Computed values

Compound, System, Functional, Remark, Result
N2H4* dissociation to 2 NH2* on Rh(111) pre-covered with 4.0 Cl atoms/nm², surface cell area 1.01 nm², RPBE//rev-vdW-DF2, -, "activation barrier from the adsorbed reactant 0.48 eV; reverse activation barrier from the separately adsorbed products 1.39 eV; energy of the transition state less that on the clean surface, both relative to the gas 0.16 eV"
reaction Al(C2H5)2(MeCp)* → Al(C2H5)(MeCp)* + C2H5* on Al/Sc-terminated Al3Sc(111), -, rev-vdW-DF2, this method missed its lab check, activation barrier from the adsorbed reactant 0.50 eV; energy of the transition state relative to the gas-phase reactant -1.17 eV
dissociation of adsorbed SiI3OC(CH3)(CHC(CH3)(O)) into adsorbed SiI2OC(CH3)(CHC(CH3)(O)) and an adsorbed I atom on the Ni/Si-terminated (111) surface of NiSi, -, optB88-vdW//rev-vdW-DF2, "the same calculation in rev-vdW-DF2 missed its lab check; a lower, chelated state may have been missed; the barrier may be too low, as DFT didn't follow the whole path", activation barrier from the adsorbed reactant 0.11 eV
"MoSi2(10-11) surface reaction SiH2F2* → SiHF2* + H* (hexagonal crystal structure, Si-terminated slab)", -, r2SCAN+rVV10//rev-vdW-DF2, the same calculation in rev-vdW-DF2 missed its lab check; the saddle is mainly another motion than the bond's breaking, activation barrier from the adsorbed reactant 0.28 eV; energy of the transition state relative to the gas-phase reactant 0.02 eV
reaction SiC* → C* + Si* on Si-terminated TaSi2(10-12), -, r2SCAN+rVV10//rev-vdW-DF2, the same calculation in rev-vdW-DF2 missed its lab check; the saddle has no imaginary mode on a rigid slab; the surface itself rearranges, activation barrier from the adsorbed reactant 1.39 eV
CH3CHCHC* dissociation to CH3CCHC* + H* at the (10-11) surface of ruthenium, -, optB88-vdW//rev-vdW-DF2, the same calculation in rev-vdW-DF2 missed its lab check, activation barrier from the adsorbed reactant 0.45 eV
the reaction CH3CHCHC(CH3)O* → CH3CCHC(CH3)O* + H* on Si-terminated CoSi2(111), -, rev-vdW-DF2, this method missed its lab check, activation barrier from the adsorbed reactant 0.56 eV; energy of the transition state relative to the gas-phase reactant -1.10 eV
reaction MoHCp2* → MoH(Cp)* + (Cp)* on Mo(321), -, optB88-vdW//rev-vdW-DF2, the same calculation in rev-vdW-DF2 missed its lab check, activation barrier from the adsorbed reactant 0.19 eV
surface reaction Ta(NH)Br5(a) → Ta(NH)Br4(a) + Br(a) on the N termination of ε-TaN(10-11), -, optB88-vdW//rev-vdW-DF2, the same calculation in rev-vdW-DF2 missed its lab check, activation barrier from the adsorbed reactant 0.02 eV
CHNC* → CH* + CN* on Ir(111), -, optB88-vdW//rev-vdW-DF2, the same calculation in rev-vdW-DF2 missed its lab check, activation barrier from the adsorbed reactant 0.82 eV
reaction SiC* → C* + Si* on Co/Si-terminated CoSi(100), -, rev-vdW-DF2, this method missed its lab check, activation barrier from the adsorbed reactant 0.95 eV
Al(N(CH3)2)Cl2* → AlCl2* + N(CH3)2* on the Al-terminated Al3Ti(110) surface, -, rev-vdW-DF2, this method missed its lab check, activation barrier from the adsorbed reactant 0.93 eV; energy of the transition state relative to the gas-phase reactant -1.55 eV
"SiH2SiH2 fragmentation from the adsorbed state to give 2 SiH2* on Si-terminated, (210)-oriented TiSi (cell edges b < c < a)", -, optB88-vdW//rev-vdW-DF2, the same calculation in rev-vdW-DF2 missed its lab check; the saddle has no imaginary mode on a rigid slab, activation barrier from the adsorbed reactant 0.79 eV
reaction dmap* → CH3N(CH3)CH2C(CH3)O* + H* on Cu(111), dmap: 1-dimethylamino-2-propoxide, r2SCAN+rVV10//rev-vdW-DF2, the same calculation in rev-vdW-DF2 missed its lab check, activation barrier from the adsorbed reactant 1.28 eV
the reaction HCHO* → CH2* + O* on Al/Ir-terminated IrAl(110), -, rev-vdW-DF2, this method missed its lab check, activation barrier from the adsorbed reactant 0.46 eV; energy of the transition state relative to the gas-phase reactant -0.90 eV
the reaction Pt(cod)* → Pt(cyclo[CH2CH2CHCHCH2CHCHCH])* + H* on Si-terminated PtSi(011) (axes b < a < c), "cod: 1,5-cyclooctadiene", r2SCAN+rVV10//rev-vdW-DF2, the same calculation in rev-vdW-DF2 missed its lab check, activation barrier from the adsorbed reactant 1.22 eV